Simulation summary

chalcopyrite NaPN2 was studied in HSE06 hybrid DFT, where its enthalpy of formation equals -0.70 eV/atom.
Within the RPA on a second structure type (on r2SCAN's orbitals), HgBeTe2 in #122 is found to have a random phase approximation (RPA) energy difference, α-NaFeO2-type minus given structure of 359 meV atom⁻¹ and an abs(ΔE_RPA) relative to the alpha-NaFeO2-type phase of 359 meV atom⁻¹.